Simulation summary

Task: estimate the HSE result for a neutral O interstitial in La3Cu4P4 (space group Immm) (33-atom cell, from the pure elements) (remark: doubtful: it includes the strain energy of another functional's geometry).
Answer: formation energy E_f -3.8 eV

Task: estimate the r²SCAN result for O substituting for C (site 3 of 4) in 8H-SiC (space group P63mc) (3.12% O).
Answer: a-axis length 3.084 Å, lattice constant c 20.15 Å, average distance from the dopant site to its 4 nearest neighbors 2.144 Å and relative change in volume per atom 0.363 %

Task: estimate the r²SCAN result for a neutral S antisite on the Bi site (S_Bi) in Bi2 S6 Ta3 (space group P6_3/mcm) (supercell of 44 atoms).
Answer: average outward breathing displacement of the defect's nearest neighbours -0.266 Å and displacement d_max of the most displaced host atom 1.557 Å

Q: What does r²SCAN give for a neutral La antisite on the Sc site (La_Sc) (next to 12 Al, 3 La and 1 Sc) in Al8 La1 Sc3 (space group P3m1) (supercell of 36 atoms)?
A: The DOS within ~0.4 eV of E_F is 0.524 states/eV per atom.

Q: What does HSE give for Ag3 Pt13 (space group P-6m2)?
A: The DOS within ~0.4 eV of E_F is 0.745 states/eV per atom.

Task: estimate the SevenNet-l3i5 (machine-learned potential) result for a neutral Sr vacancy in Sr2Pt4Ga3Bi (space group C222) (30-atom cell, from the pure elements).
Answer: formation energy E_f 2.9 eV

Q: What does LDA give for YInO3 (space group P63cm) (remark: doubtful: it includes the strain energy of another functional's geometry)?
A: The formation enthalpy is -3.0 eV atom⁻¹.

Q: What does GGA-PBEsol give for a neutral Sn-on-As antisite in CdZnSn2As4 (space group I-4) (40-atom cell) (remark: doubtful)?
A: The cell spin magnetic moment is 0.191 μ_B and the maximum local spin moment is 0.027 μ_B.

Task: estimate the HSE result for a (001) film of Hf2PtAu (about 13 Å thick (on the ordered crystal's own axes)).
Answer: work function Φ 3.1 eV

Q: What does PET-MAD-S 1.6 (machine-learned potential) give for a neutral vacant Ta site (Va_Ta) in Ge2 Ta1 (space group P3_112) (27-atom simulation cell, Ge-rich chemical potentials)?
A: The formation energy E_f is 1.7 eV.

Q: What does GGA-PBEsol give for Fe4 Mn3(110) surface (space group C2/m) (3.8 Å thin film) (remark: doubtful)?
A: The work function Φ is 4.9 eV.

Task: estimate the TM result for a neutral Ag antisite on the Mg site (Ag_Mg) (site 2 of 3) in Ag4 La1 Mg5 (space group P4/mmm) (supercell of 40 atoms).
Answer: DOS within ~0.4 eV of E_F 0.440 states/eV per atom

Q: What does PBEsol+U give for Ni1 Se1 Si1(010) surface (space group Pca2_1) (11.4 Å thin film) (remark: doubtful: it includes the strain energy of another functional's geometry)?
A: The surface energy γ is 0.7 J/m2.

Q: What does OFR2 give for a neutral Pd antisite on the Mg site (Pd_Mg) in Ga2 Mg3 Pd1 Y3 (space group P31m) (supercell of 27 atoms)?
A: The DOS within ~0.4 eV of E_F is 0.774 states/eV per atom.

Task: estimate the r2SCAN+D3(BJ) result for a neutral vacant Sb site (Va_Sb) (site 4 of 5) in In1 Sb5 Te9 (space group P3m1) (supercell of 45 atoms).
Answer: average outward breathing displacement of the defect's nearest neighbours -0.056 Å and displacement d_max of the most displaced host atom 0.251 Å

Q: What does r²SCAN give for Al4 As3 Ga1 N2(11-20) surface (space group R3m) (5.5 Å thin film) (remark: doubtful: the cells may differ in a second way, such as a distortion that only some of them made, so their differences needn't come from the stated change)?
A: The ionisation energy is 5.3 eV.

Q: What does GGA-PBEsol give for Sr2La6Li3Mg (space group I4mm)?
A: The mean atomic volume is 33 Å3/atom.

Task: estimate the r²SCAN result for a neutral vacant Mg site (Va_Mg) (next to 6 Mg and 6 Sc) in Mg5 Sc4 (space group I4/mmm) (supercell of 27 atoms) (remark: doubtful: the average over energy may be far from the value at the Fermi level itself, and can even change the other way).
Answer: DOS within ~0.4 eV of E_F 0.949 states/eV per atom

Task: estimate the GGA-PBEsol result for As incorporated on the Al sublattice (As_Al) in beta-CoAl (12.5% As doping).
Answer: DOS within ~0.4 eV of E_F 0.520 states/eV per atom, spin polarization ratio near the Fermi energy 27.53 %, cell spin magnetic moment 2.947 μ_B and maximum local spin moment 0.406 μ_B

Task: estimate the GGA-PBEsol result for Cu incorporated on the Pd sublattice (Cu_Pd) in Al11 La1 Pd1 (space group C2/m) (1/4 substitution).
Answer: DOS within ~0.4 eV of E_F 0.444 states/eV per atom

Task: estimate the r²SCAN result for Ta incorporated on the Nb sublattice (Ta_Nb) in Cr3Si-type Nb3Si (1/24 substitution).
Answer: DOS within ~0.4 eV of E_F 1.017 states/eV per atom

Task: estimate the OFR2 result for a neutral vacant Pd site (Va_Pd) in Ag1 Pd4 Sr1 (space group F-43m) (24-atom cell, chemical potentials of the pure elements).
Answer: formation energy E_f 1.5 eV

Q: What does vdW-DF-cx give for an ultrathin sheet of S6 Se4 Sn3 Ti2 (space group C2/m) (2L)?
A: The DOS within ~0.2 eV of E_F is 0.183 states/eV per atom.

Task: estimate the BEEF-vdW result for Co2 Ni8 Pt1(001) surface (space group C2/m) (5.4 Å thin film).
Answer: net magnetization 0.9 Bohr magnetons per atom